K2PbSe2O8 (space group R-3m), under biaxial strain of -2.4% in the (11-20) plane, other dimensions fixed by DFT (PBEsol) -> E_strain 5.912 meV/atom, average in-plane stress (σxx + σyy)/2 (tensile > 0) -2.823 GPa
Sr2ZnO2Br2 (space group C2/m), under biaxial strain of -0.5% in the (100) plane by DFT (r2SCAN) -> static relative permittivity 11
Al3GaN2As2 (space group Cmm2) by N12 -> average DOS within approximately ±0.2 eV of the Fermi level 0.182 states/eV per atom
LiAgB2S4 (space group I-4) by hybrid DFT (HSE06) -> density 3.557 g/cm³, average nearest-neighbor distance ⟨dNN⟩ 2.077 Å, a-axis length 5.415 Å, lattice parameter c 8.428 Å, average distance between Li and its 4 nearest neighbours 2.453 Å, average distance between Ag and its 4 nearest neighbours 2.521 Å
Nb-Au-Li compound NbAuLi (space group Cmme), cell parameters taken from NbAuAg by optB88-vdW -> average DOS within approximately ±0.2 eV of the Fermi level 0.482 states/eV per atom
Cd3In3P3Se2S (space group Cm) by hybrid DFT (HSE06) -> calculated smallest direct gap 1.423 eV
Mo-Cr compound Mo4Cr (space group P-1) by DFT (PBEsol) -> average DOS within approximately ±0.4 eV of the Fermi level 0.737 states/eV per atom
Ag2B2SeTe3 (space group C2), +1.5% biaxial strain in the (001) plane by DFT (r2SCAN) -> lowest zone-centre optic mode frequency (negative when imaginary) 27.79 cm^-1, average high-frequency dielectric constant 9.769, orientationally averaged refractive index in the long-wavelength limit 3.126